Simulation summary

At the DFT-HSE06 level, a Si dangling bond (backed by three Si, a model of the Pb1 centre) with N in place of the Si near the interface of interface between Si₄O₅N₂ and Si(001) (1.1 Å into the Si from interface 2) (remark: one site in one model; one charge is only metastable; this method missed its lab check) shows a thermodynamic transition level ε(+1/0) relative to the Si valence band maximum of -1.41 eV.
At the TASK level, an O vacancy with added H near the interface of La-doped HfO2/SiO2 on Si(001) (0.2 Å into the amorphous HfO2 from interface 2, the first interface of SiO2 with HfO2) (remark: one site in one model; the passivant doesn't stay bonded at the defect; includes a wider rearrangement of the stack; its depth differs with its charge; the same calculation in HSE06 missed its lab check) shows a thermodynamic transition level ε(+3/+1) relative to the Si valence band maximum of 0.00 eV.
At the DFT-r2SCAN level, O vacancy close to the Si(001)/Al₂O₃ interface (6.7 Å into the amorphous Al2O3 from interface 1, the upper (001) face of Si against Al2O3, at a site bonded to 3 Al) (remark: one site in one model; includes a wider rearrangement of the stack; not converged with the cell's size; a lower structure may be missing; the same calculation in HSE06 missed its lab check) shows a thermodynamic transition level ε(+2/0) relative to the Si valence band maximum of 0.29 eV.
At the DFT-r2SCAN level, a regular Si-Si bond near the interface of SiO2 on Si(001) under 1.5% biaxial tension (1.5 Å into the Si from interface 1, at a site bonded to 1 O + 3 Si) (remark: one site in one model; one charge is only metastable; the same calculation in HSE06 missed its lab check) shows a thermodynamic transition level ε(+2/0) relative to the Si valence band maximum of -1.14 eV.